First-principles data

crystal & space group & theory & result \\
\hline
CdAlAsSe & R3m & r2SCAN+rVV10 & rms displacement of Cd along c at 298 K 0.115 Å; root mean square atomic displacement (Cd, ⊥ c, 298 K) 0.141 Å; rms displacement of Al along c at 298 K 0.102 Å; root mean square atomic displacement (Al, ⊥ c, 298 K) 0.099 Å; rms displacement of As along c at 298 K 0.103 Å; root mean square atomic displacement (As, ⊥ c, 298 K) 0.093 Å \\
Ca$_{2}$ZrS$_{4}$ & Pbam, orthorhombic & DFT-r2SCAN & rms displacement of S along the a axis at 298 K 0.092 Å; S rms displacement from equilibrium along b, ⟨u_b²⟩^(1/2), at 298 K 0.098 Å; rms displacement of S along c at 298 K 0.087 Å \\
La$_{3}$MnS$_{6}$ & Cmc2$_{1}$, orthorhombic & r2SCAN+rVV10 & rms displacement of S along the a axis at 298 K 0.118 Å; S rms displacement from equilibrium along b, ⟨u_b²⟩^(1/2), at 298 K 0.116 Å; rms displacement of S along c at 298 K 0.111 Å \\
ferroelectric NaNO$_{2}$ & - & DFT-r2SCAN & rms displacement of O along the a axis at 298 K 0.181 Å; O rms displacement from equilibrium along b, ⟨u_b²⟩^(1/2), at 298 K 0.124 Å; rms displacement of O along c at 298 K 0.153 Å \\
BaMo$_{2}$O$_{2}$(P$_{2}$O$_{7}$)$_{2}$ & P2$_{1}$/c, monoclinic & r2SCAN+U & rms displacement of P along the a axis at 298 K 0.073 Å; P rms displacement from equilibrium along b, ⟨u_b²⟩^(1/2), at 298 K 0.075 Å; rms displacement of P along c at 298 K 0.079 Å; rms displacement of O along the a axis at 298 K 0.114 Å; O rms displacement from equilibrium along b, ⟨u_b²⟩^(1/2), at 298 K 0.112 Å; rms displacement of O along c at 298 K 0.112 Å \\
AlTe & C2/m, monoclinic & r2SCAN+rVV10 & rms displacement of Al along the a axis at 298 K 0.137 Å; Al rms displacement from equilibrium along b, ⟨u_b²⟩^(1/2), at 298 K 0.122 Å; rms displacement of Al along c at 298 K 0.131 Å; rms displacement of Te along the a axis at 298 K 0.138 Å; Te rms displacement from equilibrium along b, ⟨u_b²⟩^(1/2), at 298 K 0.113 Å; rms displacement of Te along c at 298 K 0.128 Å \\
Lu$_{7}$YO$_{12}$ & I2$_{1}$2$_{1}$2$_{1}$, orthorhombic & DFT-r2SCAN & rms displacement of Lu along the a axis at 298 K 0.061 Å; Lu rms displacement from equilibrium along b, ⟨u_b²⟩^(1/2), at 298 K 0.061 Å; rms displacement of Lu along c at 298 K 0.061 Å; rms displacement of Y along the a axis at 298 K 0.061 Å; Y rms displacement from equilibrium along b, ⟨u_b²⟩^(1/2), at 298 K 0.061 Å; rms displacement of Y along c at 298 K 0.060 Å \\
Cu$_{4}$MnSi$_{2}$S$_{7}$ & C2, monoclinic & DFT-r2SCAN & rms displacement of Si along the a axis at 298 K 0.083 Å; Si rms displacement from equilibrium along b, ⟨u_b²⟩^(1/2), at 298 K 0.085 Å; rms displacement of Si along c at 298 K 0.083 Å; rms displacement of S along the a axis at 298 K 0.091 Å; S rms displacement from equilibrium along b, ⟨u_b²⟩^(1/2), at 298 K 0.092 Å; rms displacement of S along c at 298 K 0.093 Å \\
Gd$_{2}$Ge$_{2}$O$_{7}$ & P4$_{1}$2$_{1}$2, tetragonal & DFT-r2SCAN & rms displacement of Gd along c at 298 K 0.069 Å; root mean square atomic displacement (Gd, ⊥ c, 298 K) 0.068 Å; rms displacement of Ge along c at 298 K 0.071 Å; root mean square atomic displacement (Ge, ⊥ c, 298 K) 0.064 Å; rms displacement of O along c at 298 K 0.093 Å; root mean square atomic displacement (O, ⊥ c, 298 K) 0.094 Å \\
BiGeSbO$_{6}$ & P$\bar{3}$1c, trigonal & DFT-r2SCAN & rms displacement of O along c at 298 K 0.084 Å; root mean square atomic displacement (O, ⊥ c, 298 K) 0.077 Å \\
AgBi2S3Cl & P21/m & DFT-r2SCAN & rms displacement of Ag along the a axis at 298 K 0.186 Å; Ag rms displacement from equilibrium along b, ⟨u_b²⟩^(1/2), at 298 K 0.189 Å; rms displacement of Ag along c at 298 K 0.184 Å; rms displacement of Bi along the a axis at 298 K 0.138 Å; Bi rms displacement from equilibrium along b, ⟨u_b²⟩^(1/2), at 298 K 0.118 Å; rms displacement of Bi along c at 298 K 0.130 Å \\
delafossite AgAlO2 & R-3m & DFT-r2SCAN & rms displacement of Ag along c at 298 K 0.063 Å; root mean square atomic displacement (Ag, ⊥ c, 298 K) 0.082 Å; rms displacement of Al along c at 298 K 0.066 Å; root mean square atomic displacement (Al, ⊥ c, 298 K) 0.059 Å; rms displacement of O along c at 298 K 0.065 Å; root mean square atomic displacement (O, ⊥ c, 298 K) 0.067 Å \\
Ba$_{2}$Cu$_{2}$HfS$_{5}$ & C2/m, monoclinic & DFT-r2SCAN & rms displacement of Hf along the a axis at 298 K 0.096 Å; Hf rms displacement from equilibrium along b, ⟨u_b²⟩^(1/2), at 298 K 0.096 Å; rms displacement of Hf along c at 298 K 0.092 Å; rms displacement of S along the a axis at 298 K 0.094 Å; S rms displacement from equilibrium along b, ⟨u_b²⟩^(1/2), at 298 K 0.091 Å; rms displacement of S along c at 298 K 0.093 Å \\
Na$_{2}$FeF$_{5}$ & C2/c, monoclinic & r2SCAN+U & rms displacement of Na along the a axis at 298 K 0.125 Å; Na rms displacement from equilibrium along b, ⟨u_b²⟩^(1/2), at 298 K 0.133 Å; rms displacement of Na along c at 298 K 0.133 Å; rms displacement of Fe along the a axis at 298 K 0.104 Å; Fe rms displacement from equilibrium along b, ⟨u_b²⟩^(1/2), at 298 K 0.096 Å; rms displacement of Fe along c at 298 K 0.094 Å \\
Ag$_{2}$CdSnS$_{4}$ & I$\bar{4}$2m, tetragonal & r2SCAN+rVV10 & rms displacement of S along c at 298 K 0.138 Å; root mean square atomic displacement (S, ⊥ c, 298 K) 0.152 Å \\
Ba$_{2}$Co$_{2}$ClF$_{7}$ & P2$_{1}$/m, monoclinic & r2SCAN+U & rms displacement of Cl along the a axis at 298 K 0.123 Å; Cl rms displacement from equilibrium along b, ⟨u_b²⟩^(1/2), at 298 K 0.111 Å; rms displacement of Cl along c at 298 K 0.099 Å; rms displacement of F along the a axis at 298 K 0.133 Å; F rms displacement from equilibrium along b, ⟨u_b²⟩^(1/2), at 298 K 0.129 Å; rms displacement of F along c at 298 K 0.115 Å \\
Na$_{2}$CdCl$_{4}$ & Pbam, orthorhombic & DFT-r2SCAN & rms displacement of Na along the a axis at 298 K 0.155 Å; Na rms displacement from equilibrium along b, ⟨u_b²⟩^(1/2), at 298 K 0.211 Å; rms displacement of Na along c at 298 K 0.150 Å; rms displacement of Cd along the a axis at 298 K 0.140 Å; Cd rms displacement from equilibrium along b, ⟨u_b²⟩^(1/2), at 298 K 0.130 Å; rms displacement of Cd along c at 298 K 0.123 Å \\
Ca2GaNbO6 & P21/c & DFT-r2SCAN & rms displacement of Nb along the a axis at 298 K 0.056 Å; Nb rms displacement from equilibrium along b, ⟨u_b²⟩^(1/2), at 298 K 0.055 Å; rms displacement of Nb along c at 298 K 0.055 Å; rms displacement of O along the a axis at 298 K 0.077 Å; O rms displacement from equilibrium along b, ⟨u_b²⟩^(1/2), at 298 K 0.078 Å; rms displacement of O along c at 298 K 0.078 Å \\
BaBi$_{2}$F$_{12}$ & P$\bar{1}$, triclinic & r2SCAN+rVV10 & rms displacement of Ba along the a axis at 298 K 0.115 Å; Ba rms displacement from equilibrium along b, ⟨u_b²⟩^(1/2), at 298 K 0.110 Å; rms displacement of Ba along c at 298 K 0.116 Å; rms displacement of Bi along the a axis at 298 K 0.106 Å; Bi rms displacement from equilibrium along b, ⟨u_b²⟩^(1/2), at 298 K 0.101 Å; rms displacement of Bi along c at 298 K 0.100 Å \\
NiAs-type ScTe & P6$_{3}$/mmc, hexagonal & r2SCAN+rVV10 & rms displacement of Sc along c at 298 K 0.086 Å; root mean square atomic displacement (Sc, ⊥ c, 298 K) 0.104 Å; rms displacement of Te along c at 298 K 0.088 Å; root mean square atomic displacement (Te, ⊥ c, 298 K) 0.085 Å \\
NbOBr$_{2}$ & C2, monoclinic & r2SCAN+rVV10 & rms displacement of Br along the a axis at 298 K 0.104 Å; Br rms displacement from equilibrium along b, ⟨u_b²⟩^(1/2), at 298 K 0.127 Å; rms displacement of Br along c at 298 K 0.098 Å \\
Ti$_{5}$S$_{8}$ & C2/m, monoclinic & DFT-r2SCAN & rms displacement of Ti along the a axis at 298 K 0.081 Å; Ti rms displacement from equilibrium along b, ⟨u_b²⟩^(1/2), at 298 K 0.087 Å; rms displacement of Ti along c at 298 K 0.084 Å; rms displacement of S along the a axis at 298 K 0.080 Å; S rms displacement from equilibrium along b, ⟨u_b²⟩^(1/2), at 298 K 0.078 Å; rms displacement of S along c at 298 K 0.079 Å \\
RbKHg$_{2}$As$_{2}$ & P$\bar{3}$m1, trigonal & r2SCAN+rVV10 & rms displacement of As along c at 298 K 0.178 Å; root mean square atomic displacement (As, ⊥ c, 298 K) 0.106 Å \\
Cd$_{2}$P$_{2}$Se$_{6}$ & R$\bar{3}$, rhombohedral & r2SCAN+rVV10 & rms displacement of Cd along c at 298 K 0.201 Å; root mean square atomic displacement (Cd, ⊥ c, 298 K) 0.125 Å; rms displacement of P along c at 298 K 0.139 Å; root mean square atomic displacement (P, ⊥ c, 298 K) 0.094 Å; rms displacement of Se along c at 298 K 0.152 Å; root mean square atomic displacement (Se, ⊥ c, 298 K) 0.116 Å \\
K2Cd2OSe2 & C2/m & r2SCAN+rVV10 & rms displacement of O along the a axis at 298 K 0.104 Å; O rms displacement from equilibrium along b, ⟨u_b²⟩^(1/2), at 298 K 0.162 Å; rms displacement of O along c at 298 K 0.156 Å; rms displacement of Se along the a axis at 298 K 0.136 Å; Se rms displacement from equilibrium along b, ⟨u_b²⟩^(1/2), at 298 K 0.111 Å; rms displacement of Se along c at 298 K 0.131 Å \\
TlBS$_{3}$ & P2$_{1}$/c, monoclinic & DFT-r2SCAN & rms displacement of S along the a axis at 298 K 0.147 Å; S rms displacement from equilibrium along b, ⟨u_b²⟩^(1/2), at 298 K 0.147 Å; rms displacement of S along c at 298 K 0.124 Å \\
Ba$_{2}$NiFe$_{10}$Sn$_{2}$O$_{22}$ & P$\bar{3}$m1, trigonal & r2SCAN+U & rms displacement of Sn along c at 298 K 0.060 Å; root mean square atomic displacement (Sn, ⊥ c, 298 K) 0.056 Å; rms displacement of O along c at 298 K 0.079 Å; root mean square atomic displacement (O, ⊥ c, 298 K) 0.078 Å \\
ErBi2O4Cl & P4/mmm & DFT-r2SCAN & rms displacement of Er along c at 298 K 0.086 Å; root mean square atomic displacement (Er, ⊥ c, 298 K) 0.069 Å; rms displacement of Bi along c at 298 K 0.076 Å; root mean square atomic displacement (Bi, ⊥ c, 298 K) 0.073 Å; rms displacement of O along c at 298 K 0.093 Å; root mean square atomic displacement (O, ⊥ c, 298 K) 0.078 Å \\
Rb2LiGaF6 & R-3m & DFT-r2SCAN & rms displacement of F along c at 298 K 0.122 Å; root mean square atomic displacement (F, ⊥ c, 298 K) 0.119 Å \\
Mg$_{5}$(BO$_{3}$)$_{3}$F & Pnma, orthorhombic & DFT-r2SCAN & rms displacement of Mg along the a axis at 298 K 0.072 Å; Mg rms displacement from equilibrium along b, ⟨u_b²⟩^(1/2), at 298 K 0.069 Å; rms displacement of Mg along c at 298 K 0.070 Å; rms displacement of B along the a axis at 298 K 0.069 Å; B rms displacement from equilibrium along b, ⟨u_b²⟩^(1/2), at 298 K 0.068 Å; rms displacement of B along c at 298 K 0.060 Å \\
NdMg$_{12}$ & I4/mmm, tetragonal & DFT-r2SCAN & rms displacement of Nd along c at 298 K 0.105 Å; root mean square atomic displacement (Nd, ⊥ c, 298 K) 0.102 Å; rms displacement of Mg along c at 298 K 0.124 Å; root mean square atomic displacement (Mg, ⊥ c, 298 K) 0.118 Å \\
HgCdS$_{2}$ & I$\bar{4}$2d, tetragonal & r2SCAN+rVV10 & rms displacement of Hg along c at 298 K 0.182 Å; root mean square atomic displacement (Hg, ⊥ c, 298 K) 0.188 Å; rms displacement of Cd along c at 298 K 0.146 Å; root mean square atomic displacement (Cd, ⊥ c, 298 K) 0.147 Å; rms displacement of S along c at 298 K 0.134 Å; root mean square atomic displacement (S, ⊥ c, 298 K) 0.134 Å \\